First-principles data

Compound	Symmetry	Method	Elastic stiffness C46 [GPa]
CaIn2Sb4Sr2	C2/m, No. 12	r2SCAN+rVV10	-1.6
BPt8Si2	C2/m, No. 12	DFT (r2SCAN)	-48.7